Simulation summary

an InPt4La(100) slab (F-43m) was studied in r²SCAN+rVV10, where its surface energy equals 1.80 J m-2.
Within r2SCAN, the (110) surface of KWO3 (Pm-3m) is found to have a surface energy of 1.41 J m-2.
an AgCa(111) slab (Cmcm) was studied in r2SCAN, where its surface energy equals 0.64 J m-2.
Within r2SCAN, a ZrP2(001) slab (Pnma) is found to have a surface energy of 1.36 J m-2.
a Ni2MgPr2(100) slab (P4/mbm) (spin polarization neglected) was studied in r2SCAN, where its surface energy equals 1.11 J m-2.
The (11-20) surface of CaGaSiH (P3m1) was studied in r²SCAN+rVV10, where its surface energy equals 1.09 J m-2.
Within r²SCAN+rVV10, the (0001) surface of Ba2PtH (P3m1) is found to have a surface energy of 0.31 J m-2.
The (103) surface of SrPd2Ge2 (I4/mmm) was studied in r²SCAN+rVV10, where its surface energy equals 1.00 J m-2.
Within r2SCAN, an anti-ThCr2Si2-type BiLa2O2(105) slab is found to have a surface energy of 0.89 J m-2.
Within r²SCAN+rVV10, a NbRbO3(101) slab (P4mm) (remark: may be polar) is found to have a surface energy of 1.49 J m-2.
The (0001) surface of KCu4Sn2 (R-3m) was studied in r2SCAN, where its surface energy equals 0.44 J m-2.
Within r2SCAN, an InCa6SbO2(211) slab (Fm-3m) is found to have a surface energy of 0.90 J m-2.
The (105) surface of YThN2 (I41/amd) was studied in r2SCAN, where its surface energy equals 1.43 J m-2.
Within r²SCAN+rVV10, a Ga2BaTe4(110) slab (P4/nbm) is found to have a surface energy of 0.47 J m-2.
Within r2SCAN, a Ga3Tc2Zr3B(11-20) slab (P63/mcm) is found to have a surface energy of 1.89 J m-2.
Within r2SCAN, the (111) surface of NaNi2As2 (C2/m) (no spin) is found to have a surface energy of 0.65 J m-2.
Within r2SCAN, a ZnMg2O3(001) slab (Immm) is found to have a surface energy of 1.01 J m-2.
a β-Mo2N(100) slab was studied in r²SCAN+rVV10, where its surface energy equals 2.37 J m-2.
Within PBE, the (100) surface of AcPd (Fm-3m) is found to have a surface energy of 0.57 J m-2.
a Ru2YGe2(001) slab (I4/mmm) (different surface termination) was studied in r²SCAN+rVV10, where its surface energy equals 1.61 J m-2.
a CdPbBr3(10-11) slab (R-3) was studied in r²SCAN+rVV10 (remark: perhaps lowered by a distortion), where its surface energy equals 0.15 J m-2.
Within PBE, a Re2Ce(110) slab (Fd-3m) is found to have a surface energy of 1.89 J m-2.
Within r²SCAN+rVV10, a half-Heusler RuNbSb(331) slab (remark: may be polar) is found to have a surface energy of 2.38 J m-2.
Within r2SCAN, a Hf2Ge(112) slab (I4/mcm) is found to have a surface energy of 2.12 J m-2.
Within r²SCAN+rVV10, a TlCo2Th2(001) slab (Pmmn) (spin polarization neglected) is found to have a surface energy of 1.00 J m-2.
The (100) surface of YWTc2 (Fm-3m) was studied in r²SCAN+rVV10, where its surface energy equals 2.45 J m-2.
an AuRhMg(001) slab (P4/nmm) was studied in r2SCAN, where its surface energy equals 0.67 J m-2.
a RhLaGe(001) slab (P4/nmm) was studied in r²SCAN+rVV10, where its surface energy equals 0.58 J m-2.
Within r2SCAN, a Zr6AuN4(001) slab (I4/mmm) is found to have a surface energy of 1.32 J m-2.
Within r²SCAN+rVV10, a Bi2LaLi3(0001) slab (P-3m1) (different surface termination) (remark: may be polar) is found to have a surface energy of 0.73 J m-2.
Within r2SCAN, a CuCaN(001) slab (P42/mmc) (remark: may be polar) is found to have a surface energy of 1.88 J m-2.
Within PBE, a Rh2BaB2(001) slab (I4/mmm) is found to have a surface energy of 0.76 J m-2.